Simulation summary

cubic yttrium oxide, fluorine–vacancy complex (FO–VO), charge 0, spin 1/2, about C1 symmetry, nucleus: Y with 6 O at 2.24 to 2.36 Å, 3.76 Å from the atom with the most spin; r²SCAN on HSE06 geometries (remark: hardly checked against measurements for such a metal; the orbital term is left out, and may be large; the isotropic part lacks core polarization); ⁸⁹Y isotropic hyperfine coupling constant: -9.07 MHz; axial component b of the ⁸⁹Y hyperfine tensor (where A∥ = a + 2b): -2.18 MHz